Calculated properties

PET-MAD-S 1.6 (machine-learned potential) gives Ca1 F4 Pb1 (No. 141) a C44 of 26.14 GPa, a Voigt-Reuss-Hill Poisson ratio ν_VRH of 0.331, a polycrystalline P-wave velocity of 4.486 km s⁻¹, a speed of sound (shear waves, polycrystal) of 2.253 km s⁻¹ and a Debye temperature Θ_D from the average sound velocity of 302.2 K.

r²SCAN predicts that Sr3NF3 (Pm-3m) has an orientationally averaged effective hole mass (harmonic average) of 0.571 m_0, a modulus of rigidity (Hill average) of 42.40 GPa, a Young's modulus (Voigt–Reuss–Hill average) of 104.5 GPa, a C11 of 144.3 GPa and a C12 of 25.55 GPa.

HSE predicts that ordered Hf₀.₅Zr₀.₅O₂ (No. 65) (+1.5% biaxial strain in the (100) plane) has a calculated band gap of 5.13 eV.

PET-OMAD-S+D3(BJ) (machine-learned potential) predicts that Br1 H1 N2 Sr4 (No. 166) has a bulk elastic modulus of 46 GPa.

BEEF-vdW gives C11b Cr2Al (I4/mmm) a lowest zone-center optical phonon frequency (negative if imaginary) of 229.2 cm-1.

GGA-PBEsol predicts that In2 Nb1 (No. 123) has a Debye temperature Θ_D from the average sound velocity of 230.0 K.

HSE predicts that Cu2 Ge1 Mg1 Se1 Te3 (No. 8) has an energy of mixing ΔE_mix (reference states: MgCu₂GeSe₄ and MgCu₂GeTe₄, both in space group I4̄2m) of 8.738 meV per atom.

SCAN gives ordered AlP₀.₅As₀.₅ (No. 122) a V/N of 21.6 Å^3/atom.